Crystal, Space group, System, Theory, Remark, Result
InTaO4, I41md, "neutral Ta-on-In antisite, 24-atom cell", PBEsol, "doubtful: the moment doesn't fit the electron count, so bands are partly filled on this k-mesh", R at 589 nm 11.55 %; refractive index n (λ = 589 nm) 2.026; 589 nm extinction coefficient 0.077; refractive index n (λ = 193 nm) 1.682; 193 nm extinction coefficient 1.327
WTiSiGe3, C2, -, PBEsol, -, R at 589 nm 53.28 %; refractive index n (λ = 589 nm) 3.974; 589 nm extinction coefficient 3.047; refractive index n (λ = 193 nm) 1.735; 193 nm extinction coefficient 3.527
Ru5Pt3Al8, Pm-3m, -, LAK, doubtful, R at 589 nm 42.96 %; refractive index n (λ = 589 nm) 2.791; 589 nm extinction coefficient 2.281
orthorhombic GaAl5Sb6, "Pmm2, no. 25", "Si dopant on an Al site (SiAl) (site 2 of 3), on 1 of 10 sublattice sites", PBEsol, -, R at 589 nm 41.86 %; refractive index n (λ = 589 nm) 4.450; 589 nm extinction coefficient 0.955; refractive index n (λ = 193 nm) 0.737; 193 nm extinction coefficient 2.140
C15 NbCo2, -, -, r2SCAN, doubtful: two programs disagree under PBEsol, R at 589 nm 59.93 %; 589 nm extinction coefficient 3.660; 193 nm extinction coefficient 2.628
monoclinic Mg2GaAl2InO8, "Cm, no. 8", -, HSE06+BSE, -, R at 589 nm 9.274 %; refractive index n (λ = 589 nm) 1.876
B2 ruthenium aluminide, -, -, v2-sregTM, doubtful, R at 589 nm 44.37 %; refractive index n (λ = 589 nm) 1.104; 589 nm extinction coefficient 1.874
monoclinic Ir10CoAu, "C2/m, no. 12", -, r2SCAN, -, R at 589 nm 75.73 %; refractive index n (λ = 589 nm) 2.940; refractive index n (λ = 193 nm) 0.939